Computed values

Within r2SCAN, In-doped wurtzite Ga0.75Sc0.25N with In on 16.7% of cation sites (0 GPa, Ga28Sc12In8N48 quasirandom supercell, single configuration) (remark: not checked against measurements) is found to have a basal-plane static dielectric constant at fixed strain of 10.81 and an εzz (static, z ∥ c) at constant strain of 12.85.
a free-standing (101) slab of polar orthorhombic (Pca21) HfO2 with 8 cation layers (ε_biaxial = -1.5%, bare slab, polar axis ∥ [001], +/− faces defined by as-cut P) was studied in PBEsol on r²SCAN+rVV10 geometries (remark: not checked against measurements; the film left that phase as it relaxed, and what it became depends on the search), where its surface excess energy per unit area, averaged over both sides and referenced to the equally strained crystal equals 1.920 J/m2, its relative energy (unstrained monoclinic P21/c bulk taken as zero) equals 608.7 meV per cation and its vacuum level step across the film (positive-polarization side minus negative-polarization side) equals 0.00 eV.
the Al vacancy on Al/Y-terminated D019 Al3Y(10-10) (bulk-truncated surface, most stable termination) was studied in r²SCAN + transition-state theory with r²SCAN vibrations (remark: this method missed its lab check on pure metals' adatoms), where its log10 of the surface-defect hopping diffusivity in cm²/s at 300 °C, parallel to [001] equals -9.2, its log10 of the surface mass-transport diffusivity δD (cm³/s) at 100 °C along [001], stoichiometric crystal equals -37.6, its log10 of the surface mass-transport diffusivity δD (cm³/s) at 300 °C along [001], stoichiometric crystal equals -27.4 and its log10 of the surface mass-transport diffusivity δD (cm³/s) at 400 °C along [001], stoichiometric crystal equals -24.6.
A Zn atom (neighbours O at 1.87, 1.96 and 2.06 Å; H at 1.65 Å; nearest metal Ga at 2.76 Å; 1.65 Å from the defect) at an O vacancy holding one H (charge +1; as H on metal; the missing O was bonded to 2 In and 2 Zn; nearest metals Zn at 1.7 Å, In at 2.3 Å, Zn at 2.4 Å, In at 2.8 Å and Zn at 4.3 Å) in low-density a-InGaZnO4 (ρ = 5.24 g/cm³) was studied in r2SCAN (remark: such values missed their lab check; a learned potential made the glass; includes a lasting rearrangement of the glass), where its electric quadrupole interaction constant C_Q(⁶⁷Zn) equals 18.6 MHz and its EFG asymmetry parameter η equals 0.83.